Simulation summary

When migration of the argon interstitial in nickel monoaluminide [Pm-3m, No. 221] (highest TS for 3D diffusion, Ar coordination: 2 Ni + 3 Al, off-lattice host Al) is calculated with DFT (r2SCAN) (remark: rough, from a coarse k-mesh), the relaxation volume is 29.7 Å3.
When a vanadium-on-indium substitution in c-diindium trioxide (ground-state structure at each charge state q) is calculated with hybrid DFT (HSE06) (remark: not checked against measurements), the relaxation volume in charge state +2 with the Fermi level at the valence band maximum is -5.7 Å3, the relaxation volume for q = +2, E<sub>F</sub> at the CBM is 6.2 Å3, the min. slope of formation energy vs. (001) biaxial tensile strain across orientational variants of the defect, q = +2, E<sub>F</sub> = VBM is 36 meV/%, the upper bound over defect orientations of the formation energy change per unit tensile biaxial strain in the (001) plane, charge +2, Fermi level at VBM is 80 meV/%, the lowest slope of formation energy vs. tensile strain among defect orientations, uniaxial stress along [110], charge +2, Fermi level at the valence band maximum is -16 meV/% and the max. dE_f/dε over orientations (uniaxial stress ∥ [110], tensile ε > 0, q = +2, E<sub>F</sub> = E<sub>VBM</sub>) is 40 meV/%.